DFT results

When a neutral C interstitial in HfZr4Ag (P4/mmm) (24-atom cell, from the pure elements) is calculated with r2SCAN+rVV10+SOC, the formation energy is -2.00 eV.
When a neutral Se vacancy (site 6 of 7) in TaW3Se7Te (P3m1) (48-atom cell, from the pure elements) is calculated with rev-vdW-DF2 (remark: doubtful: it includes the strain energy of another functional's geometry), the formation energy is 3.30 eV.
When a neutral In-on-Sb antisite defect (In(Sb)) in InNiCoSb (Pmma) (32-atom simulation cell, with respect to the elemental phases) is calculated with PET-OMat-S (machine-learned potential), the formation energy is 0.52 eV.
We ran DFT (r2SCAN) on a neutral Nb-on-Hf antisite defect (Nb(Hf)) in Mo₂NbHfN₄ (P3m1) (32-atom simulation cell, with respect to the elemental phases) and found that its formation energy is 0.66 eV.
We ran r2SCAN+D3(BJ) on a neutral vacancy on the As sublattice (V(As)) (next to 3 Ga and 1 In) in GaIn₆As₂Sb₅ (Cm) (42-atom simulation cell, with respect to the elemental phases) and found that its formation energy is 2.17 eV.
We ran SevenNet-l3i5 (machine-learned potential) on a neutral vacancy on the As sublattice (V(As)) (site 4 of 5) in ordered In₀.₁₂₅Al₀.₈₇₅P₀.₁₂₅As₀.₈₇₅ (Cm) (32-atom simulation cell, with respect to the elemental phases) and found that its formation energy is 3.73 eV.
When a neutral As-on-Ga antisite defect (As(Ga)) (next to 2 As and 2 Sb) in ordered Ga₀.₂₅Al₀.₇₅As₀.₆₂₅Sb₀.₃₇₅ (Cm) (32-atom simulation cell, with respect to the elemental phases) is calculated with DFT (r2SCAN), the formation energy is 1.93 eV.
We ran MS-PBEl on a neutral vacancy on the La sublattice (V(La)) (next to 16 Al) in Al₇AuLa₂ (P4mm) (40-atom simulation cell, with respect to the elemental phases) (remark: doubtful: it includes the strain energy of another functional's geometry) and found that its formation energy is 3.60 eV.